DFT results

rev-vdW-DF2 gives Ru–F bond scission in RuF* to give Ru* and F* on Si-modified Ru(0001) (15.7 Si adatoms per nm²) (in-plane cell area 1.02 nm²) (remark: this method puts whole depositions too far uphill; the layer is metastable) a Δ$_{r}$E for separately adsorbed species of -0.04 eV.

RPBE//rev-vdW-DF2 gives the dissociation of adsorbed Mo((CH$_{3}$)$_{3}$CN)(N(CH$_{3}$)$_{2}$) into Mo(N(CH$_{3}$)$_{2}$)* and (CH$_{3}$)$_{3}$CN* on Mo(321) (remark: this method puts whole depositions too far uphill; a ligand is bound by another atom than usual) a Δ$_{r}$E for separately adsorbed species of -0.18 eV.